sapphire (alumina), complex of Ca substituting for Al and Hf substituting for Al, charge +2, spin 1, about C1 symmetry, nucleus: Ca with 6 O at 2.06 to 2.38 Å, part of the defect, 4.13 Å from the atom with the most spin by DD-PBE0 on HSE06 geometries -> ⁴³Ca nuclear quadrupole coupling constant 4.62 MHz, local spin population from Voronoi analysis 0.029 electrons